Simulation summary

DFT-PBE run on CsBa2Sn6 (space group P-3m1), (10-13) surface finished: surface energy γ = 0.3 J/m2
r2SCAN+rVV10 run on ZnGaAlSe₄ (space group I4̄, #82) finished: V/N = 24 A^3/atom